Simulation summary

DFT-HSE06 predicts that CdCoLa2Mg (space group P4/mmm) has a calculated bandgap energy of 0.0 eV.